La5YIn6 (Immm, No. 71), (010)-oriented surface, film thickness 7.7 Å; r2SCAN meta-GGA; surface energy σ: 1.05 J m⁻²
K2TiBr4I2 (C2/m, No. 12), (001)-oriented surface, film thickness 18.7 Å; GGA-PBEsol; surface energy σ: 0.06 J m⁻²